Computed values

Compound; Space group; Case; Functional; ΔEf [eV per atom]
VTaNbC3; P-3m1; P-3m1 order with 0% unlike pairs; DFT (r2SCAN); -0.6